DFT results

According to DFT (PBEsol), the Ag2SiAs2 (110) surface in I-42d, no. 122 (slab thickness = 12.0 Å) has a surface energy σ of 0.45 J m-2.
At the DFT (r2SCAN) level, the (100) face of cesium rubidium manganese oxide Cs2RbMnO4 in Imm2, no. 44 (slab thickness = 9.4 Å) shows a surface energy σ of 0.37 J m-2.
According to DFT (r2SCAN), the (110) face of Nb-Ni-Al compound NbNi2Al in P4/mmm, no. 123 (slab thickness = 17.6 Å) has a surface energy σ of 2.12 J m-2.
According to hybrid DFT (HSE06), the (110) face of titanium tantalum germanide Ti2TaGe in P4/mmm, no. 123 (slab thickness = 9.4 Å) (remark: doubtful: it includes the strain energy of another functional's geometry) has a surface energy σ of 2.00 J m-2.
According to PET-MAD-S 1.6 (machine-learned potential), the (111) surface of AuCu3-type YTl3 in Pm-3m (5.4 Å film) has a surface energy σ of 0.73 J m-2.
According to DFT (PBEsol), the (11-20) face of Au-In-Sn-Bi compound AuIn2SnBi in P3m1, no. 156 (slab thickness = 4.5 Å) has a surface energy σ of 0.43 J m-2.
At the DFT (PBEsol) level, the (001) face of zirconium nickel silicide ZrNiSi in I4/mmm, no. 139 (slab thickness = 12.9 Å) shows a surface energy σ of 1.96 J m-2.
According to r2SCAN+rVV10, the (110) face of mercury lead bromide HgPb2Br4 in C2/m, no. 12 (slab thickness = 12.7 Å) has a surface energy σ of 0.26 J m-2.
According to hybrid DFT (HSE06), the (110) surface of VCr8 in I4/mmm (12.0 Å film) (remark: doubtful: it includes the strain energy of another functional's geometry) has a surface energy σ of 3.85 J m-2.
According to DFT (LDA), the HfGeN2O (010) surface in Cc, no. 9 (slab thickness = 9.3 Å) (remark: doubtful: it includes the strain energy of another functional's geometry) has a surface energy σ of 1.59 J m-2.
At the PET-MAD-S 1.6 (machine-learned potential) level, the (11-20) face of Sr-Mg-Rh compound SrMg2Rh in R3m, no. 160 (slab thickness = 4.6 Å) shows a surface energy σ of 0.64 J m-2.
At the DFT (PBEsol) level, the (11-20) face of Au-In-Sn compound Au2InSn in R3m, no. 160 (slab thickness = 7.9 Å) shows a surface energy σ of 0.56 J m-2.
At the hybrid DFT (HSE06) level, the (100) face of Zr-Co-Pt compound ZrCoPt2 in I4/mmm, no. 139 (slab thickness = 3.9 Å) (remark: doubtful: it includes the strain energy of another functional's geometry) shows a surface energy σ of 2.21 J m-2.
According to r2SCAN+SOC, the (100) face of Au-Al compound AuAl in Pnma, no. 62 (slab thickness = 6.2 Å) has a surface energy σ of 1.19 J m-2.
At the DFT (PBEsol) level, the (010) face of lithium osmium oxide Li3OsO4 in C2/m, no. 12 (slab thickness = 4.3 Å) (remark: not the ground state) shows a surface energy σ of 1.47 J m-2.
According to HISS, the Fr2WOCl5 (100) surface in I4mm, no. 107 (slab thickness = 10.7 Å) (remark: doubtful: it includes the strain energy of another functional's geometry) has a surface energy σ of 0.09 J m-2.
According to HSE12, the (110) face of Pd-Ag-Sn compound Pd2AgSn in Fm-3m, no. 225 (slab thickness = 9.0 Å) (remark: doubtful: it includes the strain energy of another functional's geometry) has a surface energy σ of 1.03 J m-2.
According to optPBE-vdW, the (001) face of scandium iridium oxide ScIrO4 in P21/c, no. 14 (slab thickness = 7.0 Å) (remark: doubtful: it includes the strain energy of another functional's geometry) has a surface energy σ of 1.41 J m-2.
According to DFT (PBEsol), the (110) face of Nb-Rh compound NbRh in P21/m, no. 11 (slab thickness = 9.5 Å) has a surface energy σ of 2.51 J m-2.
According to DFT (PBEsol), the (110) surface of CuBiSF2 in Cmcm (14.7 Å film) has a surface energy σ of 0.31 J m-2.
According to DFT (PBEsol), the ordered In0.25Ga0.25Al0.5P (100) surface in I-42m, no. 121 (slab thickness = 8.4 Å) has a surface energy σ of 1.17 J m-2.
According to DFT (r2SCAN), the (001) face of Ti-Ni compound Ti3Ni in Cmcm, no. 63 (slab thickness = 8.2 Å) has a surface energy σ of 2.16 J m-2.
According to DFT (LDA), the Li6NCl3 (11-20) surface in P-3m1, no. 164 (slab thickness = 5.4 Å) (remark: doubtful: it includes the strain energy of another functional's geometry) has a surface energy σ of 0.55 J m-2.
At the HISS level, the (100) face of cesium calcium iodide Cs2CaI4 in I4/mmm, no. 139 (slab thickness = 6.0 Å) (remark: doubtful: it includes the strain energy of another functional's geometry) shows a surface energy σ of 0.09 J m-2.
At the SevenNet-l3i5 (machine-learned potential) level, the (010) face of calcium cadmium arsenide Ca2CdAs2 in Cmc21, no. 36 (slab thickness = 16.2 Å) shows a surface energy σ of 0.69 J m-2.
According to r2SCAN+rVV10, the (010) surface of Sc3Ir2Co in Cmmm (13.4 Å film) (remark: doubtful: it includes the strain energy of another functional's geometry) has a surface energy σ of 2.27 J m-2.
According to HISS, the (010) face of strontium yttrium copper sulfide SrYCuS3 in P21/m, no. 11 (slab thickness = 7.7 Å) (remark: doubtful: it includes the strain energy of another functional's geometry) has a surface energy σ of 0.85 J m-2.
At the DFT (PBEsol) level, the (010) surface of Ba5ZnIn2 in Pbam (7.1 Å film) shows a surface energy σ of 0.37 J m-2.
According to LDA+U, the (110) face of silver manganese chromium sulfide Ag2MnCr2S6 in C2/m, no. 12 (slab thickness = 10.1 Å) (remark: doubtful: it includes the strain energy of another functional's geometry) has a surface energy σ of 0.82 J m-2.
At the r2SCAN+rVV10 level, the (110) face of Pd-Ni-Cu compound PdNi4Cu4 in I4/mmm, no. 139 (slab thickness = 10.7 Å) shows a surface energy σ of 2.64 J m-2.
At the SOGGA level, the Ni3Te2Se4 (110) surface in C2/m, no. 12 (slab thickness = 14.4 Å) (remark: doubtful: it includes the strain energy of another functional's geometry) shows a surface energy σ of 0.91 J m-2.
At the DFT (r2SCAN) level, the (001) face of Sc-Pd-Ga compound ScPdGa in Pnma, no. 62 (slab thickness = 15.0 Å) shows a surface energy σ of 1.89 J m-2.